* AuIrBa6 in C2, #5: r2SCAN meta-GGA λ⟨ω²⟩ 6 meV², r2SCAN logarithmically averaged phonon energy ħω_log 5.4 meV
* SnTi2Al2Si2O13 in P312, #149: r2SCAN meta-GGA modulus of rigidity (G) 90 GPa, E 233 GPa
* Al3ZnFe2 in Amm2, #38, no spin: r2SCAN meta-GGA formation energy -0.07 eV per atom
* Nb3CuO8 in P1, #1, temperature: 300: r2SCAN meta-GGA lattice thermal conductivity along the c axis at 300 K (BTE, r2SCAN) 1.61 W/mK
* GaSCl in P213, #198, temperature: 300: r2SCAN meta-GGA lattice thermal conductivity along the c axis at 300 K (BTE, r2SCAN) 0.43 W/mK
* BiSbTe4 in P3m1, #156, temperature: 600, bands: hse06, carriers: holes, doping: 19: strained cells' stresses (r2SCAN) longitudinal elastic stiffness given to AMSET 37 GPa
* Ca4CrIrV2O12 in P-1: r2SCAN+U volume 10.8 A^3/atom
* Ga2Zn2O5 in R3m, #160: HSE06 hybrid DFT computed smallest direct band-gap energy Eg,dir 3.00 eV
* α-FeBiO3: r2SCANh maximum local magnetic moment 3.88 μ_B, saturation magnetisation μ_0M_s 0.00 T, energy gain of the FM state over the most stable alternative spin configuration -219 meV per magnetic atom [lab value: ordered moment 3.8 μB (for Fe, approximate); FeBiO3 (R3c): saturation magnetisation 0.03213 T (298 K, weak ferromagnetism of thin film, fields up to 10 kOe, VSM)]
* Rh5Si3 in Pbam, #55, (100) surface: DFT (PBEsol) surface energy σ 2.18 J/m²
* Pt2PdNi3O9 in P-3, #147: r2SCAN+U with the gap of HSE06, with independent particles imaginary part of the film's refractive index at 248 nm 1.58, film refractive index at 248 nm 2.77
* KSi2P3 in C2/c, #15, temperature: 300: Boltzmann equation in PET-MAD, on a structure that the potential relaxed and DFT didn't relative coherence contribution to the lattice thermal conductivity at 300 K (BTE, machine-learned potential) 12.52 %, MLIP-BTE ratio of four-phonon to total scattering for heat-conducting modes at T = 300 K 8.1 %, phonon mean-free-path at a normalised accumulated thermal conductivity of 0.5 at 300 K (Peierls–Boltzmann equation, ML interatomic potential) 25.0 nm, a-axis lattice thermal conductivity at 300 K (BTE, machine-learned potential) 4.06 W/mK, lattice contribution to the thermal conductivity along b at 300 K (Boltzmann transport, ML interatomic potential) 3.99 W/mK, lattice thermal conductivity along [001] at 300 K obtained by solving the BTE with MLIP force constants 0.95 W/mK
* AgYGe2Te4 in R3m, #160: r2SCAN meta-GGA magnetic moment per atom 0.00 μB/atom
* CaHfZrN3 in P-3m1: r2SCAN meta-GGA computed band-gap energy 0.00 eV
* CdSeS in P213, #198, (100) surface: r2SCAN+rVV10 ionization potential 5.20 eV
* Au6Y2Ca in I4/mmm, #139: r2SCAN meta-GGA formation energy -0.84 eV per atom
* (BF3)(SOF2)(CF4)2 in P1, gap: G0W0: the Bethe-Salpeter equation (on r2SCAN's bands, from G0W0's gap) computed E_opt (lowest bright exciton, QP gap from G0W0) 6.19 eV
* CaNi2V2O18P4 in Pmc21, #26: r2SCAN+U modulus of rigidity (G) 40 GPa, E 104 GPa
* Ir2AlO6 in P42/mnm, #136: r2SCAN meta-GGA modulus of rigidity (G) 125 GPa, E 325 GPa
* Nb3Sb2Te5 in I-43m, #217: r2SCAN meta-GGA magnetic moment per atom 0.00 μB/atom
* GaLaTeO6 in P312, #149: r2SCAN meta-GGA formation energy -2.24 eV per atom
* ScHfPd6 in Fm-3m: r2SCAN meta-GGA computed band-gap energy 0.00 eV
* Ga4ZnP4S in R3m, #160: r2SCAN+rVV10 volume 20.0 A^3/atom
* GaCuS2 in Pna21, #33, bands: hse06, direction: fastest, kelvin: 300, field: 100, length: 50, alpha: 1.21: ensemble Monte Carlo (on r2SCAN's valleys corrected by HSE06, with an input set by hand) (remark: with an input chosen by hand) peak drift velocity vp of electrons 1.70 10⁷ cm/s, electric field to reach 90% of the maximum electron drift velocity 27 kV/cm, field strength at which the electron drift velocity vd peaks 39 kV/cm, relative decrease in electron velocity between the peak-velocity field and twice that field 32 %, drift velocity of electrons in an electric field of 100 kV/cm 0.94 10⁷ cm/s, average energy per electron in an electric field of 100 kV/cm 0.543 eV
* CuAl3Se in R-3m: DFT (PBEsol) modulus of rigidity (G) 21 GPa, E 53 GPa
* Sn3Zn4O10 in P-421m, #113: r2SCAN meta-GGA magnetic moment per atom 0.00 μB/atom
* BaPd3Sb4 in Cmcm: r2SCAN meta-GGA formation energy -0.56 eV per atom
* NaK2P in R3m, #160: r2SCAN meta-GGA bulk modulus K 13 GPa
* Bi4Ba3KO12 in P-42m, #111: r2SCAN+rVV10 difference in reflectivity between polarization directions at a wavelength of 555 nm 2 points
* SnGa2ZnN4 in Pc, #7: HSE06 hybrid DFT computed band-gap energy 2.14 eV
* V2Ca2O7 in Ima2, #46: r2SCAN meta-GGA magnetic moment per atom 0.00 μB/atom
* V2Ni11O16 in Cm, #8: r2SCAN+U crystal density 5.87 g cm⁻³, E_hull (compound itself excluded from the hull) 61 meV per atom